Calculated properties

According to r²SCAN, Pd7Zn [I4/mmm] has a Fermi-level DOS projected onto Pd 4d orbitals (per eV per Pd atom) of 1.32 and a Fermi-level DOS projected onto Zn 3d orbitals (per eV per Zn atom) of 0.010.
According to r²SCAN+SOC, LiBi3O4At2 [Amm2] has a spin-orbit-induced spin splitting in the valence band of 23 meV, a CB spin splitting of 260 meV and a SOC-induced spin-splitting parameter α (conduction band) of 2.4 eV Å.
According to r²SCAN+rVV10, orthorhombic Cs3O2Pt [Pnnm] has a convex hull distance ΔE_hull of 0.0 meV per atom, a crystal binding energy relative to isolated atoms of 3.46 eV per atom, a crystal density of 6.15 g cm⁻³ and an energy of formation including the spin-orbit interaction of -1.098 eV per atom.
According to r²SCAN, V4AlC2As [P-6m2] has a L* of 77, a color coordinate a* of -1, a CIELAB yellow-blue coordinate b* of 5 and a CIELAB chroma C* of 5.
According to r²SCAN+U, monoclinic AlCrO6Y2 [P21/c] has a net magnetic moment μ of 0.00 Bohr magnetons per atom.
At the r²SCAN level, cubic AsPtSb [P213] shows a B/G of 1.61, a longitudinal sound velocity of 4.78 km/s, a transverse sound velocity of 2.78 km/s, an average elastic wave velocity v_m of 3.09 km/s, a Debye temperature T_D of 336 K and a minimum lattice contribution to the thermal conductivity of 0.77 W/m-K.
According to r²SCAN, tetragonal CaLaPtSr2 [P4/mmm] has a resistivity × MFP, worst axis of 39.6 ×10⁻¹⁶ Ω m².
At the r²SCAN+rVV10 level, beta-copper tetraiodomercurate shows an EFG V_zz (Cu) of 0.142 ×10²¹ V/m², a (V_xx − V_yy)/V_zz at the Cu site of 0.00, a magnitude of the Cu quadrupole coupling constant of 0.756 MHz, a Cu NQR frequency ν_NQR (highest line) of 0.378 MHz, an EFG V_zz (I) of -30.4 ×10²¹ V/m² and a (V_xx − V_yy)/V_zz at the I site of 0.94.
According to r²SCAN+U, trigonal FeO8RbTc2 [P-3m1] has a calculated total gap width in the non-metallic spin channel of 3.27 eV.
According to r²SCAN, tetragonal BaGaIr2Sn [P4/nmm] has a mean atomic volume of 21.8 Å³ per atom.
According to r²SCAN, hexagonal Fe6ScSi6 [P6/mmm] has an EFG V_zz (Sc) of -0.09 ×10²¹ V/m², a (V_xx − V_yy)/V_zz at the Sc site of 0.00, a magnitude of the Sc quadrupole coupling constant of 0.502 MHz, a Sc NQR frequency ν_NQR (highest line) of 0.108 MHz, an EFG V_zz (Fe) of -4.42 ×10²¹ V/m² and a (V_xx − V_yy)/V_zz at the Fe site of 0.49.
At the r²SCAN level, tetragonal Ag4Sc5Ti [P4/mmm] shows a mean atomic volume of 20.2 Å³ per atom.